First-principles data

Q: What does r2SCAN meta-GGA give for the (110) surface of CeCu2In (space group Fm-3m) (7.0 Å film)?
A: The D(E) averaged from about 0.2 eV below to about 0.2 eV above EF is 1.958 states/eV per atom, the DOS spin polarization near EF is 58.03 % and the highest spin moment of any atom is 0.791 μB.